With HISS, we obtain for Sb on Ga's site in zinc-blende GaP in F-43m (net spin 1 μB at charge +1 and 0 μB at charge 0) (remark: other motions may carry the capture; such barriers missed their lab check, and real ones can be far lower) an activation barrier for capture of an electron at charge +1, Marcus model of 0.29 eV.

With DD-r²SCAN, we obtain for the Ca_{Ga}-V_{Ga} complex in beta-Ga2O3 in C2/m (4-fold O-coordinated Ga site (mean distance 1.84 Å) and 6-fold O-coordinated Ga site (mean distance 2.00 Å), total magnetic moment 1 μB for q = +1 and 2 μB for q = 0) (remark: the same atoms are lower as another defect; the spin is unsure; may be a broken-symmetry spin state; the carrier's state changes on the way, so the curve is extrapolated; such barriers missed their lab check, and real ones can be far lower) an activation barrier for capture of an electron at charge +1, Marcus model of 0.91 eV.

With r2SCAN meta-GGA, we obtain for the Se_{As}-V_{As} complex in zinc-blende GaAs in F-43m (net spin moment: 1 μB for charge +1, 0 μB for charge 0) (remark: one charge is never the lowest (negative U); one vibration describes it poorly; from an extrapolated curve; such barriers missed their lab check, and real ones can be far lower) a Marcus activation energy for hole capture by the defect in charge state 0 of 0.02 eV.

Calculations on Au on Si's site next to interstitial Cr in diamond cubic Si in Fd-3m (net spin 2 μB at charge +1 and 3 μB at charge 0) with DD-r²SCAN (remark: may be a broken-symmetry spin state; such barriers missed their lab check, and real ones can be far lower) yield an activation barrier for capture of an electron at charge +1, Marcus model of 2.28 eV, an Eb,p (classical, CC diagram, q = 0 before capture) of 0.13 eV and a Marcus activation energy for hole capture by the defect in charge state 0 of 0.11 eV.

Calculations on Ta on Al's site in wurtzite AlN in P63mc (net spin 0 μB at charge +2 and 1 μB at charge +1) with DD-r²SCAN (remark: such barriers missed their lab check, and real ones can be far lower) yield an activation barrier for capture of an electron at charge +2, Marcus model of 1.11 eV and a Marcus activation energy for hole capture by the defect in charge state +1 of 2.43 eV.

With r2SCAN meta-GGA, we obtain for Ni_{Zr} in baddeleyite (ZrO2) (net spin moment: 1 μB for charge +1, 2 μB for charge 0) (remark: the same atoms are lower as another defect; the spin is unsure; a lower electronic state was found; such barriers missed their lab check, and real ones can be far lower) an activation barrier for capture of an electron at charge +1, Marcus model of 2.00 eV.

With r2SCAN meta-GGA, we obtain for Co_{Si} in 3C-SiC (net spin moment: 0 μB for charge +1, 1 μB for charge 0) (remark: such barriers missed their lab check, and real ones can be far lower) an activation barrier for capture of an electron at charge +1, Marcus model of 0.22 eV, an Eb,p (classical, CC diagram, q = 0 before capture) of 0.39 eV and a Marcus activation energy for hole capture by the defect in charge state 0 of 0.32 eV.

With HISS, we obtain for F on O's site in rutile TiO2 in P42/mnm (net spin 0 μB at charge +1 and 1 μB at charge 0) (remark: depends on the cell's size; the host also self-traps holes; from an extrapolated curve; such barriers missed their lab check, and real ones can be far lower) a Marcus activation energy for hole capture by the defect in charge state 0 of 0.86 eV.

Calculations on the O_{i}-O_{i} complex in beta-Si3N4 in P63/m (total spin moment of 0 μB in the 0 charge state and 1 μB in the -1 charge state, with a metastable structure in the 0 charge state) with HISS (remark: such barriers missed their lab check, and real ones can be far lower) yield an activation barrier for capture of an electron at charge 0, Marcus model of 2.04 eV and a Marcus activation energy for hole capture by the defect in charge state -1 of 0.11 eV.

With DD-r²SCAN, we obtain for the S_{O}-H_{i} complex in monoclinic HfO2 in P21/c (3-fold Hf-coordinated O site, mean distance 2.08 Å, total magnetic moment 0 μB for q = +3 and 1 μB for q = +2) (remark: it has rearranged away from the named sites; a lower electronic state was found; one charge is never the lowest (negative U); such barriers missed their lab check, and real ones can be far lower) an activation barrier for capture of an electron at charge +3, Marcus model of 0.21 eV.

With HISS, we obtain for Co_{In} in bixbyite In2O3 (6-coordinate In site, mean In–O bond length 2.18 Å, spin-only moments 1 μB (charge +1) and 2 μB (charge 0), charge 0 in a higher-lying local minimum) (remark: a lower electronic state was found; such barriers missed their lab check, and real ones can be far lower) an activation barrier for capture of an electron at charge +1, Marcus model of 0.34 eV.

With HISS, we obtain for Ga on Zn's site next to a vacancy of In in InGaZnO4 in P2/m (with its cations ordered, on the In site with 6 O neighbours at a mean 2.19 Å, net spin 1 μB at charge +1 and 2 μB at charge 0, in a metastable form at charge +1) (remark: may be a broken-symmetry spin state; one charge is never the lowest (negative U); the same atoms are lower as another defect; the carrier's state changes on the way, so the curve is extrapolated; such barriers missed their lab check, and real ones can be far lower) an activation barrier for capture of an electron at charge +1, Marcus model of 0.34 eV.

With r2SCAN meta-GGA, we obtain for the N_{O}-Li_{i} complex in α-quartz SiO2 in P3221 (net spin moment: 1 μB for charge +1, 0 μB for charge 0) (remark: such barriers missed their lab check, and real ones can be far lower) a Marcus activation energy for hole capture by the defect in charge state 0 of 0.01 eV.

With HISS, we obtain for the Zn_{Al}-H_{i} complex in α-Al2O3 in R-3c (net spin moment: 1 μB for charge +1, 0 μB for charge 0) (remark: the carrier changes its orbital on the way; such barriers missed their lab check, and real ones can be far lower) a Marcus activation energy for hole capture by the defect in charge state 0 of 0.03 eV.

Calculations on Co_{Zn} in zinc-blende ZnTe (net spin moment: 3 μB for charge 0, 2 μB for charge -1) with HSE06 hybrid DFT (remark: such barriers missed their lab check, and real ones can be far lower) yield an activation barrier for capture of an electron at charge 0, Marcus model of 0.36 eV.

With HSE06 hybrid DFT, we obtain for the Al_{Zr}-H_{i} complex in ordered Hf0.5Zr0.5O2 in Pc (net spin moment: 1 μB for charge +1, 0 μB for charge 0) (remark: the same atoms are lower as another defect; from an extrapolated curve; such barriers missed their lab check, and real ones can be far lower) an activation barrier for capture of an electron at charge +1, Marcus model of 2.00 eV.

With HISS, we obtain for a vacancy of Ge next to a vacancy of Ge in zinc-blende SiGe in F-43m (an ordered alloy, net spin 0 μB at charge 0 and 1 μB at charge -1) (remark: the same atoms are lower as another defect; the spin is unsure; may be a broken-symmetry spin state; such barriers missed their lab check, and real ones can be far lower) a Marcus activation energy for hole capture by the defect in charge state -1 of 0.15 eV.